Simulation summary

* lime (calcium oxide), [110] axis strained uniaxially by +1.5%: r2SCAN lowest optical phonon frequency at Γ (imaginary shown as negative) 276.7 cm-1